Computed values

With DFT-PBEsol, we obtain for W4Mo3N7 (P-6m2) (P-6m2 order with 14% unlike pairs) a volume of 10.0 Å³/atom.

With DFT-r2SCAN, we obtain for Al₄Zr₃C₆ (R3̄m, No. 166) a density of states within about 0.4 eV of the Fermi level of 0.138 states/eV per atom.

Calculations on L12 Pt₃Ge (Pm3̄m, No. 221) with SCAN yield a volume of 14.7 Å³/atom.

With DFT-PBE, we obtain for MnS (Fm3̄m, No. 225) (remark: not the ground state) a density of states within about 0.2 eV of the Fermi level of 0.596 states/eV per atom, a mean Fermi velocity of 5.770 10⁵ m/s, a spin polarisation near the Fermi level of -18.54 % and a largest spin moment on one atom of 3.820 μB. When it is measured, the ordered moment is 5 μB (α, for Mn, low temperature, neutron diffraction).